Task: estimate the PBEsol result for the band of the Si-H stretch of SiH bonded to three Si (2 modes per cell) at the reacting site after the step Si-H* + Si(nPr)Cl3 → Si-Si(nPr)Cl2* + HCl on Si(100)-(2×1), with one H on each dimer atom (1.2 nm² cell) (remark: the product may have lower forms).
Answer: average bond length for the stretching mode 1.504 Å

Q: What does rev-vdW-DF2 give for the band of the antisymmetric Si-O stretch of O bonded to two Si (the 3rd highest in wavenumber of 3 such; one mode per cell) on amorphous SiO2 with 2.1 OSiMe3 and 2.1 OH per nm² (1.5 nm² cell) (remark: one small patch, and a learned potential made the glass)?
A: The average bond length for the stretching mode is 1.648 Å.